Relaxed structures from a DFT study of Ge on As's site at the Ga core of the 90° Shockley partial in GaAs (F-43m)

They can include metastable forms and reference structures, such as a clean host or a free molecule. Learned potentials proposed many of the starting structures, and made any amorphous part.

The defect in the dipole's cell (As287Ga288Ge, charge +1), relaxed in r2SCAN:
576
Lattice="19.6274 -19.6999 0.0151 21.968 19.6999 -0.0305 0 0 16.0337" pbc="T T T"
As 20.437 -16.822 0.02
Ga 22.722 -15.981 0.023
As 15.681 -13.539 0.014
As 22.619 -13.528 0.014
Ga 18.001 -12.712 0.015
Ga 24.894 -12.657 0.005
As 10.984 -10.259 0.024
As 17.971 -10.254 0.007
Ga 20.288 -9.433 0.005
Ga 29.509 -6.193 0.013
Ga 8.66 -6.058 0.021
As 29.566 -3.737 0.006
As 8.665 -3.57 0.027
Ga 3.837 -2.866 0.025
Ga 1.122 0.422 0.035
As 35.446 2.823 0.005
As 7.587 3.028 0.005
Ga 37.759 3.706 -0.007
As 16.662 6.126 -0.01
As 30.598 6.104 0.03
As 23.577 6.169 -0.008
Ga 18.966 6.957 -0.012
Ga 25.911 6.988 -0.001
Ga 32.937 6.953 0.001
As 12.135 9.417 -0.016
As 19.01 9.413 -0.004
As 25.962 9.454 -0.002
Ga 14.433 10.206 0.02
Ga 21.311 10.252 -0.009
Ga 28.293 10.286 0.012
As 21.287 12.712 -0.01
As 28.297 12.764 -0.002
Ga 16.695 13.462 -0.012
Ga 23.593 13.541 -0.01
As 23.495 16 -0.016
Ga 18.859 16.796 -0.018
As 3.477 -0.411 0.103
Ga 7.749 0.622 0.139
Ga 30.582 3.619 0.083
As 14.409 12.645 0.064
Ga 31.878 -3.014 0.212
As 32.434 -0.626 0.724
As 34.729 -0.619 1.742
Ga 10.891 0.643 1.752
As 12.279 -3.654 1.915
As 28.788 -0.471 1.941
As 14.974 -0.394 1.909
Ga 24.312 0.431 1.922
As 16.986 -16.82 2.016
Ga 19.287 -15.984 2.024
As 19.17 -13.534 2.017
As 26.031 -13.454 2.009
Ga 14.473 -12.755 2.02
Ga 21.472 -12.708 2.018
As 14.471 -10.276 2.013
As 21.44 -10.255 2.007
As 28.304 -10.232 1.989
Ga 30.618 -9.498 1.997
Ga 9.818 -9.399 2.031
Ga 16.803 -9.443 2.014
Ga 23.738 -9.421 2.007
As 30.61 -7.073 2.003
As 16.847 -6.975 2.011
As 23.77 -6.972 1.999
As 9.84 -6.907 2.025
Ga 19.181 -6.156 2.003
Ga 26.074 -6.163 1.996
Ga 12.2 -6.114 1.974
As 5.071 -3.652 2.029
As 19.305 -3.696 2.001
As 26.167 -3.708 1.99
Ga 35.113 -3.037 2.006
Ga 21.639 -2.859 1.989
Ga 28.472 -2.928 2.007
Ga 7.411 -2.797 2.043
Ga 14.666 -2.844 1.972
As 21.954 -0.41 1.968
Ga 17.338 0.402 1.955
Ga 39.281 0.429 1.977
As 17.661 2.85 1.978
As 4.232 2.888 2.018
As 24.623 2.876 1.977
As 10.868 3.047 1.984
Ga 34.155 3.57 2.01
Ga 19.981 3.689 1.98
Ga 26.999 3.672 1.991
Ga 6.458 3.822 2.026
Ga 13.193 3.759 1.97
As 20.107 6.144 1.991
As 27.081 6.141 1.996
As 34.1 6.069 1.997
As 13.245 6.194 1.988
Ga 29.431 6.942 2.039
Ga 8.693 7.043 1.957
Ga 15.552 6.961 1.996
Ga 22.421 6.985 1.993
As 15.573 9.401 2.017
As 22.472 9.445 1.996
As 29.463 9.43 2.016
Ga 17.865 10.228 2
Ga 24.79 10.275 1.998
As 17.835 12.678 2.002
As 24.78 12.74 1.995
Ga 20.122 13.517 1.994
Ga 27.103 13.579 2.001
As 20.017 15.972 1.984
Ga 22.298 16.813 1.984
As 21.972 19.27 1.993
Ga 32.897 -6.3 2.111
Ga 4.665 0.448 2.088
As 31.705 2.772 2.136
As 32.86 -3.87 2.237
As 7.11 -0.324 2.264
Ga 31.033 0.399 2.45
As 11.681 -0.398 3.805
Ga 11.16 -2.819 3.934
As 38.086 -0.434 3.92
Ga 27.64 0.408 3.895
Ga 35.7 0.412 3.882
As 20.438 -16.825 4.027
Ga 22.722 -15.985 4.044
As 15.678 -13.551 4.019
As 22.614 -13.537 4.024
Ga 17.999 -12.723 4.019
Ga 24.894 -12.692 4.033
As 10.983 -10.27 4.029
As 17.975 -10.265 4.012
As 24.861 -10.253 4.014
Ga 27.156 -9.459 4
Ga 13.313 -9.417 4.017
Ga 20.291 -9.44 4.011
As 20.331 -6.984 4.002
As 27.16 -7.029 4.001
As 13.342 -6.937 4.005
Ga 29.471 -6.327 4.006
Ga 15.688 -6.122 4.011
Ga 22.642 -6.148 4
Ga 8.676 -6.027 4.035
As 29.464 -3.913 3.995
As 36.246 -3.771 4.029
As 15.784 -3.651 4.013
As 22.76 -3.694 3.99
As 8.691 -3.516 4.049
Ga 3.811 -2.879 4.023
Ga 18.156 -2.856 3.999
Ga 25.073 -2.869 3.988
As 3.468 -0.421 4.035
As 18.428 -0.405 3.999
As 25.339 -0.417 3.96
Ga 1.139 0.423 4.001
Ga 14.01 0.414 3.991
Ga 20.805 0.421 3.977
As 28.141 2.831 4.018
As 14.262 2.871 3.967
As 21.121 2.868 3.98
As 35.417 2.853 3.997
As 7.543 3.032 4.036
Ga 16.566 3.683 3.989
Ga 23.462 3.701 3.98
Ga 37.756 3.693 3.983
Ga 9.796 3.896 4.02
As 16.667 6.135 4.001
As 23.581 6.162 3.991
As 9.822 6.302 3.974
Ga 32.938 6.938 4.01
Ga 12.135 7.017 3.996
Ga 18.97 6.959 3.996
Ga 25.915 6.985 3.996
As 12.132 9.444 4.001
As 19.01 9.411 4
As 25.966 9.455 3.999
Ga 14.442 10.193 4.03
Ga 21.309 10.25 4
Ga 28.298 10.293 4.011
As 21.281 12.706 3.998
As 28.308 12.778 4.005
Ga 16.695 13.479 4.014
Ga 23.585 13.532 3.996
As 23.478 15.988 3.988
Ga 18.862 16.814 3.981
Ga 30.565 3.61 4.13
As 30.592 6.096 4.072
As 14.428 12.622 4.073
Ga 31.674 -3.04 4.24
Ga 8.068 0.66 4.391
As 31.155 -0.637 4.767
Ga 10.277 0.63 5.477
As 28.849 -0.617 5.754
As 34.785 -0.483 5.93
Ga 39.263 0.414 5.934
As 10.925 2.96 5.942
As 16.961 -16.833 6.021
Ga 19.27 -16 6.03
As 19.16 -13.546 6.026
As 26.031 -13.483 6.046
Ga 14.511 -12.718 6.025
Ga 21.464 -12.719 6.029
As 14.492 -10.254 6.014
As 21.432 -10.265 6.018
As 28.301 -10.226 6.012
Ga 30.612 -9.479 6.025
Ga 9.818 -9.406 6.034
Ga 16.82 -9.432 6.012
Ga 23.728 -9.43 6.016
As 16.862 -6.972 5.999
As 23.757 -6.983 6.008
As 30.609 -7.049 6.032
As 9.831 -6.914 6.037
Ga 19.192 -6.153 6.002
Ga 26.06 -6.189 6.005
Ga 12.18 -6.077 6.015
As 5.005 -3.705 6.027
As 19.318 -3.696 5.988
As 26.129 -3.745 6.001
As 12.231 -3.587 6.018
Ga 28.429 -3.021 5.979
Ga 21.649 -2.858 5.992
Ga 35.088 -2.946 6.017
Ga 7.308 -2.821 6.038
Ga 14.64 -2.795 6.035
As 21.948 -0.41 5.974
Ga 17.297 0.414 6.034
Ga 24.277 0.443 5.973
As 4.218 2.881 6.038
As 17.68 2.859 5.994
As 24.601 2.885 5.993
Ga 13.219 3.734 5.983
Ga 19.998 3.687 5.989
Ga 26.962 3.699 5.992
Ga 34.234 3.685 6.04
As 20.113 6.145 5.999
As 34.154 6.146 6.013
As 13.251 6.176 5.988
As 27.068 6.159 6.009
Ga 8.686 7.046 5.996
Ga 15.553 6.963 6.011
Ga 22.426 6.975 5.997
Ga 29.414 6.968 6.048
As 15.576 9.403 6.032
As 22.467 9.433 6.002
As 29.455 9.445 6.024
Ga 17.872 10.221 6.006
Ga 24.783 10.254 6.004
As 17.847 12.667 6.006
As 24.756 12.714 6.001
Ga 20.126 13.528 6
Ga 27.071 13.539 6.004
As 20.02 15.987 5.99
Ga 22.304 16.823 5.993
As 21.995 19.284 5.976
Ga 32.905 -6.289 6.087
As 6.737 -0.409 6.142
As 14.899 -0.338 6.139
Ga 4.463 0.421 6.087
Ga 6.468 3.779 6.063
As 32.874 -3.855 6.169
As 31.905 2.822 6.151
Ga 32.555 0.441 6.459
As 10.166 -0.404 7.715
Ga 10.824 -2.796 7.928
As 25.49 -0.411 7.917
Ga 27.887 0.423 7.886
Ga 35.941 0.387 7.886
As 20.425 -16.828 8.04
Ga 22.708 -15.99 8.047
As 15.684 -13.547 8.031
As 22.616 -13.534 8.035
Ga 18.002 -12.718 8.031
Ga 24.893 -12.664 8.034
As 10.982 -10.26 8.042
As 17.975 -10.259 8.019
As 24.874 -10.222 8.022
Ga 13.318 -9.431 8.017
Ga 20.29 -9.434 8.02
Ga 27.173 -9.408 8.012
As 13.362 -6.958 7.993
As 20.331 -6.976 8.01
As 27.2 -6.967 8.014
Ga 15.71 -6.151 8.003
Ga 29.51 -6.193 8.029
Ga 8.599 -6.126 8.042
Ga 22.643 -6.141 8.01
As 36.24 -3.795 8.004
As 15.837 -3.694 7.986
As 22.766 -3.682 8
As 29.567 -3.736 8.023
Ga 3.818 -2.868 8.046
Ga 18.193 -2.872 7.995
Ga 25.083 -2.853 7.999
As 18.524 -0.426 7.974
As 38.243 -0.439 7.975
Ga 20.843 0.424 7.973
As 35.446 2.821 8.023
As 7.622 2.884 8.022
As 21.129 2.872 7.997
As 28.174 2.86 7.976
As 14.355 3.002 8
Ga 23.461 3.71 7.999
Ga 37.76 3.699 8.01
Ga 9.858 3.796 7.961
Ga 16.637 3.753 8.001
As 30.597 6.103 8.047
As 9.83 6.227 7.975
As 16.707 6.187 8.013
As 23.574 6.164 8.007
Ga 12.132 6.991 7.992
Ga 19.001 6.993 8.006
Ga 25.906 6.976 8.015
Ga 32.937 6.951 8.018
As 12.134 9.419 8
As 19.024 9.438 8.014
As 25.946 9.436 8.015
Ga 14.432 10.209 8.037
Ga 21.322 10.265 8.008
Ga 28.273 10.256 8.03
As 21.287 12.719 8.007
As 28.251 12.721 8.017
Ga 16.697 13.464 8.005
Ga 23.591 13.541 8.008
As 23.483 15.997 8.003
Ga 18.864 16.797 8
As 8.51 -3.666 8.05
As 3.455 -0.417 8.128
Ga 1.113 0.415 8.058
Ga 7.885 0.399 8.131
Ga 30.58 3.618 8.099
As 14.411 12.647 8.081
Ga 31.879 -3.014 8.229
Ga 13.864 0.621 8.238
As 32.435 -0.625 8.742
Ga 11.643 0.619 9.33
As 34.731 -0.619 9.76
As 12.255 -3.578 9.872
Ga 24.322 0.433 9.933
As 10.966 2.943 9.928
As 16.983 -16.824 10.037
Ga 19.284 -15.987 10.044
As 19.169 -13.536 10.035
As 26.04 -13.498 10.016
Ga 14.473 -12.761 10.032
Ga 21.469 -12.709 10.034
As 14.475 -10.284 10.02
As 21.439 -10.255 10.024
As 28.3 -10.234 10.005
Ga 30.614 -9.497 10.013
Ga 9.82 -9.396 10.05
Ga 16.807 -9.449 10.023
Ga 23.735 -9.416 10.023
As 30.609 -7.072 10.019
As 16.855 -6.983 10.013
As 23.768 -6.966 10.016
As 9.837 -6.903 10.038
Ga 19.186 -6.158 10.013
Ga 26.072 -6.156 10.015
Ga 12.189 -6.064 9.962
As 19.318 -3.698 10.005
As 26.165 -3.702 10.007
Ga 35.114 -3.037 10.024
Ga 21.649 -2.854 10.001
Ga 28.471 -2.926 10.023
Ga 14.696 -2.821 9.969
As 28.783 -0.469 9.956
As 15.216 -0.408 9.997
As 21.97 -0.406 9.972
Ga 17.501 0.411 10.006
Ga 39.288 0.426 10.003
As 4.233 2.874 10.031
As 17.709 2.868 10.004
As 24.625 2.879 9.995
Ga 34.153 3.568 10.027
Ga 20.012 3.701 10.007
Ga 26.999 3.673 10.009
Ga 6.483 3.759 9.993
Ga 13.21 3.826 9.98
As 27.082 6.142 10.014
As 34.099 6.067 10.014
As 13.268 6.243 10.011
As 20.124 6.155 10.01
Ga 8.688 7.04 9.965
Ga 15.573 6.989 10.018
Ga 22.432 6.989 10.013
As 15.584 9.423 10.036
As 22.473 9.447 10.015
As 29.464 9.43 10.033
Ga 17.875 10.242 10.02
Ga 24.789 10.272 10.018
As 17.84 12.689 10.022
As 24.769 12.733 10.016
Ga 20.127 13.524 10.015
Ga 27.088 13.567 10.025
As 20.02 15.978 10.006
Ga 22.302 16.815 10.009
As 21.982 19.272 10.029
Ga 32.896 -6.3 10.128
As 5.04 -3.67 10.054
Ga 7.359 -2.794 10.102
Ga 4.659 0.43 10.116
Ga 29.432 6.942 10.058
As 31.703 2.772 10.152
As 32.861 -3.87 10.254
As 7.041 -0.339 10.283
Ga 31.029 0.399 10.464
As 11.766 -0.351 11.637
Ga 11.224 -2.751 11.937
As 38.085 -0.433 11.941
Ga 27.638 0.41 11.914
Ga 35.699 0.412 11.899
Ga 9.838 3.845 11.931
As 20.441 -16.825 12.047
Ga 22.726 -15.989 12.046
As 15.677 -13.551 12.036
As 22.616 -13.538 12.038
Ga 17.997 -12.722 12.035
Ga 24.897 -12.696 12.021
As 10.984 -10.269 12.046
As 17.973 -10.264 12.028
As 24.861 -10.255 12.022
Ga 27.156 -9.459 12.014
Ga 13.315 -9.417 12.013
Ga 20.289 -9.438 12.026
As 20.33 -6.982 12.018
As 27.158 -7.028 12.018
As 13.348 -6.939 11.979
Ga 29.47 -6.327 12.023
Ga 15.699 -6.14 12.012
Ga 22.639 -6.144 12.017
As 29.462 -3.912 12.012
As 36.246 -3.769 12.049
As 15.814 -3.679 11.996
As 22.759 -3.69 12.009
Ga 18.181 -2.865 12.006
Ga 25.072 -2.864 12.008
As 18.542 -0.421 12.037
As 25.335 -0.412 11.981
Ga 1.155 0.423 12.043
Ga 14.072 0.382 11.979
Ga 20.879 0.422 12.011
As 28.14 2.832 12.037
As 14.276 2.863 11.962
As 21.139 2.874 12.011
As 35.416 2.854 12.015
As 7.576 2.997 12.018
Ga 16.568 3.683 11.998
Ga 23.473 3.708 12.006
Ga 37.755 3.693 12.001
As 16.677 6.137 12.018
As 23.588 6.168 12.013
As 9.835 6.267 11.955
Ga 32.938 6.939 12.027
Ga 12.132 7.031 12.007
Ga 18.977 6.962 12.013
Ga 25.921 6.991 12.016
As 19.014 9.414 12.019
As 12.129 9.455 12.02
As 25.972 9.461 12.018
Ga 14.442 10.197 12.049
Ga 21.313 10.253 12.019
Ga 28.304 10.302 12.029
As 21.284 12.709 12.018
As 28.32 12.788 12.022
Ga 16.696 13.481 12.034
Ga 23.588 13.536 12.019
As 23.482 15.992 12.016
Ga 18.862 16.815 12.002
Ga 8.69 -6.006 12.05
As 8.729 -3.493 12.058
Ga 3.817 -2.875 12.055
As 3.49 -0.417 12.085
Ga 30.564 3.611 12.148
As 30.592 6.097 12.091
As 14.428 12.625 12.092
Ga 31.673 -3.04 12.256
Ga 8.149 0.623 12.344
As 31.152 -0.636 12.783
Ga 10.395 0.618 13.403
As 28.846 -0.618 13.772
As 34.781 -0.482 13.945
As 10.913 2.981 13.909
As 16.964 -16.828 14.04
Ga 19.274 -15.996 14.046
As 19.16 -13.542 14.043
As 26.035 -13.463 14.041
Ga 14.51 -12.712 14.039
Ga 21.464 -12.717 14.041
As 21.43 -10.263 14.034
As 14.489 -10.247 14.023
As 28.307 -10.237 14.018
Ga 30.613 -9.475 14.043
Ga 16.818 -9.432 14.03
Ga 23.728 -9.431 14.025
As 16.859 -6.973 14.017
As 23.755 -6.983 14.023
As 9.849 -6.905 14.046
Ga 19.189 -6.155 14.021
Ga 26.059 -6.191 14.023
Ga 12.208 -6.106 13.999
As 19.318 -3.7 14.012
As 26.126 -3.746 14.02
As 12.289 -3.644 13.986
Ga 28.427 -3.022 13.997
Ga 14.675 -2.857 14.014
Ga 21.65 -2.86 14.016
Ga 35.086 -2.946 14.034
As 21.968 -0.412 14.024
Ga 17.373 0.406 14.031
Ga 24.29 0.444 14.008
Ga 39.26 0.418 13.955
As 4.234 2.888 14.045
As 17.669 2.854 14.011
As 24.607 2.888 14.018
Ga 13.201 3.739 13.955
Ga 19.991 3.688 14.013
Ga 26.967 3.702 14.014
Ga 6.472 3.809 14.005
As 20.112 6.145 14.018
As 34.154 6.148 14.03
As 13.252 6.179 13.994
As 27.072 6.163 14.028
Ga 8.702 7.031 13.977
Ga 15.551 6.961 14.021
Ga 22.427 6.98 14.017
As 15.576 9.401 14.049
As 22.473 9.438 14.021
As 29.46 9.452 14.041
Ga 17.871 10.219 14.023
Ga 24.791 10.265 14.023
As 17.847 12.665 14.025
As 24.773 12.726 14.021
Ga 20.126 13.527 14.02
Ga 27.094 13.559 14.024
As 20.02 15.986 14.01
Ga 22.304 16.824 14.015
As 21.99 19.284 14.001
Ga 9.821 -9.398 14.051
As 30.607 -7.047 14.051
Ga 32.904 -6.288 14.105
As 5.052 -3.68 14.05
Ga 7.383 -2.826 14.074
As 15.012 -0.409 14.064
Ga 4.53 0.434 14.122
Ga 34.233 3.686 14.057
Ga 29.417 6.974 14.067
As 32.872 -3.855 14.186
As 6.861 -0.391 14.175
As 31.905 2.823 14.168
Ga 32.552 0.442 14.474
Ge 11.182 -0.33 15.608
As 25.496 -0.415 15.947
Ga 27.892 0.422 15.908
Ga 35.935 0.389 15.9
Ga 9.872 3.822 15.939
As 24.876 -10.218 16.033
Ga 13.321 -9.433 16.034
Ga 27.179 -9.418 16.021
As 13.363 -6.965 16.01
As 20.327 -6.975 16.032
As 27.202 -6.974 16.028
Ga 15.709 -6.155 16.027
Ga 22.641 -6.146 16.029
As 36.236 -3.797 16.021
As 15.83 -3.699 16.017
As 22.763 -3.687 16.023
Ga 18.184 -2.88 16.018
Ga 25.082 -2.856 16.019
Ga 11.073 -2.746 15.965
As 18.5 -0.432 16.018
As 38.233 -0.44 15.989
Ga 20.828 0.421 16.011
Ga 13.688 0.452 15.963
As 14.221 2.877 15.988
As 21.122 2.87 16.017
As 28.178 2.86 15.995
Ga 16.542 3.671 16.011
Ga 23.458 3.713 16.019
As 9.83 6.245 15.985
Ga 12.138 6.988 16.001
